Calculated properties

crystal & space group & functional & result \\
\hline
RbV(HPO3)2 & Cmc21 & r²SCAN+U & energy above hull 0.0 meV/atom; density 3.11 g/cm³ \\
trilithium hexafluorogallate (Li3GaF6) & Pna21 & r²SCAN & energy above hull 0.0 meV/atom; cohesive energy 4.38 eV/atom; density 3.46 g/cm³ \\